Computed values

When Ia-3 La2O3(110) on I-42d MgGeAs2(110) is calculated with r²SCAN+rVV10, the interface separation energy is 1.41 J/m², the d_min (film–substrate) is 1.83 angstrom and the dipole potential step across the interface is -2.92 eV.
We ran r²SCAN+rVV10 on lithium fluoride (001) with a nickel(001) overlayer and found that its interface spacing is 2.38 angstrom.
When the Pm-3m scandium trialuminide (100)/Im-3 iridium triphosphide (100) interface is calculated with r²SCAN+rVV10 (remark: this method failed a lab check: work of separation), the interface separation energy is 2.95 J/m².
We ran r²SCAN on the silica–Zr3Mg interface (remark: a learned potential made the glass) and found that its effective work function of the metal on the dielectric is 3.398 eV and its separated-electrode WF is 3.321 eV.